First-principles data

We ran r²SCAN on hexagonal diamond Si [No. 194] and found that its lowest Γ-point phonon frequency excluding acoustic modes (imaginary reported as negative) is 110.0 cm⁻¹, its isotropic average of the lattice thermal conductivity tensor at 300 K is 127.2 W m-1 K-1, its κ_ph(300 K) perpendicular to the c axis is 132.5 W m-1 K-1, its lattice thermal conductivity κ_L along c at 300 K is 116.8 W m-1 K-1 and its direction-averaged lattice contribution to the thermal conductivity at 300 K with every element isotopically pure is 135.1 W m-1 K-1. In experiments on Si (diamond cubic, Fd-3m), the thermal conductivity is 150 W/(m K) (300 K). In experiments on Si (diamond, Fd-3m), the thermal conductivity is 1.5 W/(cm K) and the thermal conductivity is 1.48 W/(cm K), or 148 W/(m K) (300 K).
When Ta4TeSe7 [P3m1] is calculated with HSE06+D3(BJ) (remark: doubtful: the cell and its end members may not have kept one structure), the alloy formation enthalpy from the P-3m1 parent compounds TaSe2 and TaTe2 is 7.748 meV/atom.
We ran HISS on β-WB [Cmcm] (+2.4% uniaxial strain along [010], other dimensions held) and found that its mean density of states in a window of roughly ±0.2 eV centred on E_F is 0.324 states/eV per atom, its mean magnitude of the group velocity on the Fermi surface is 7.885 10⁵ m/s, its energy relative to the unstrained structure is 10.92 meV/atom and its uniaxial stress (tension positive) is 13.55 GPa.
When LiO [No. 12] (uniaxial strain ε = -3.6% along [010]) is calculated with LDA, the energy relative to the unstrained structure is 3.375 meV/atom and the uniaxial stress (tension positive) is -3.258 GPa.